Computed values

Q: What does DFT-LDA give for a sheet of ScFeCl6 (R3) (1 layer)?
A: The formation energy is -1.64 eV atom⁻¹.

Task: estimate the DFT (PBE) result for Cd2HgZn2S5 (R3m) (remark: without LO-TO splitting).
Answer: highest optical phonon frequency at Γ 317 1/cm